At the r2SCAN with spin–orbit coupling level, conduction electrons in scheelite GeO₄Zr shows a Seebeck coefficient at 300 K (doping 1e+18 per cm³) of -663 μV/K, a Seebeck coefficient at 300 K (doping 1e+19 per cm³) of -465 μV/K, a Seebeck coefficient at 300 K (doping 1e+20 per cm³) of -271 μV/K and a Seebeck coefficient at 300 K (doping 1e+21 per cm³) of -100 μV/K.
According to HSE06 with spin–orbit coupling, conduction electrons in La₆O₁₂W in R-3 (remark: The electrons are so heavy that they may hop rather than move in bands, which the calculation assumes) has a Seebeck coefficient at 300 K (doping 1e+18 per cm³) of -754 μV/K, a Seebeck coefficient at 300 K (doping 1e+19 per cm³) of -555 μV/K, a Seebeck coefficient at 300 K (doping 1e+20 per cm³) of -356 μV/K and a Seebeck coefficient at 300 K (doping 1e+21 per cm³) of -148 μV/K.
According to HSE06 with spin–orbit coupling, conduction electrons in N₂S₂SeY₄ in C2/m has a Seebeck coefficient at 300 K (doping 1e+18 per cm³) of -552 μV/K, a Seebeck coefficient at 300 K (doping 1e+19 per cm³) of -355 μV/K, a Seebeck coefficient at 300 K (doping 1e+20 per cm³) of -169 μV/K and a Seebeck coefficient at 300 K (doping 1e+21 per cm³) of -27 μV/K.
At the r2SCAN with spin–orbit coupling level, mobile holes (h⁺) in Na₂P₂S₆ in P2₁/m shows a Seebeck coefficient at 300 K (doping 1e+18 per cm³) of 710 μV/K, a Seebeck coefficient at 300 K (doping 1e+19 per cm³) of 512 μV/K, a Seebeck coefficient at 300 K (doping 1e+20 per cm³) of 315 μV/K and a Seebeck coefficient at 300 K (doping 1e+21 per cm³) of 127 μV/K.
At the r2SCAN with spin–orbit coupling level, conduction electrons in AsO₂ in Pnma shows a Seebeck coefficient at 300 K (doping 1e+18 per cm³) of -586 μV/K, a Seebeck coefficient at 300 K (doping 1e+19 per cm³) of -389 μV/K, a Seebeck coefficient at 300 K (doping 1e+20 per cm³) of -200 μV/K and a Seebeck coefficient at 300 K (doping 1e+21 per cm³) of -53 μV/K.
According to r2SCAN with spin–orbit coupling, mobile holes (h⁺) in CdCu₂S₂SiTe₂ in C2 (remark: The undoped crystal's own electrons and holes change the coefficient by 10 μV/K or more up to 10¹⁸ per cm³ at 900 K, and the second set's often at heavier doping and lower temperature too. Those values hang on the gap, and on giving electrons and holes the same relaxation time. r2SCAN usually makes a gap too narrow. HSE06 gives these bands a gap of 1.55 eV) has a Seebeck coefficient at 300 K (doping 1e+18 per cm³) of 425 μV/K, a Seebeck coefficient at 300 K (doping 1e+19 per cm³) of 238 μV/K, a Seebeck coefficient at 300 K (doping 1e+20 per cm³) of 116 μV/K and a Seebeck coefficient at 300 K (doping 1e+21 per cm³) of 79 μV/K.
According to HSE06 with spin–orbit coupling, electrons in Pt2Sc2O7 in Fd-3m has a Seebeck coefficient at 300 K (doping 1e+18 per cm³) of -554 μV/K, a Seebeck coefficient at 300 K (doping 1e+19 per cm³) of -357 μV/K, a Seebeck coefficient at 300 K (doping 1e+20 per cm³) of -171 μV/K and a Seebeck coefficient at 300 K (doping 1e+21 per cm³) of -46 μV/K.
At the HSE06 with spin–orbit coupling level, mobile holes (h⁺) in SSe₂Y₂ in Cmcm shows a Seebeck coefficient at 300 K (doping 1e+18 per cm³) of 424 μV/K, a Seebeck coefficient at 300 K (doping 1e+19 per cm³) of 233 μV/K, a Seebeck coefficient at 300 K (doping 1e+20 per cm³) of 85 μV/K and a Seebeck coefficient at 300 K (doping 1e+21 per cm³) of 27 μV/K.